Computed values

| compound | case | method | remark | NQCC C_Q for Ga-71 [MHz] | quadrupolar asymmetry |
|---|---|---|---|---|---|
| amorphous oxide of Ga and Zn in the atomic ratio 5:1 | Ga atom (bonded to 4 O; 3.80 Å from the defect) at an O vacancy holding two H (charge +2; as one H on metal and a hydroxyl; the missing O was bonded to 3 Ga; nearest metals Ga at 1.9 Å, Ga at 2.0 Å, Ga at 2.1 Å, Zn at 3.0 Å and Ga at 3.1 Å) | DFT (r2SCAN) | such values missed their lab check; a learned potential made the glass | 14.4 | 0.54 |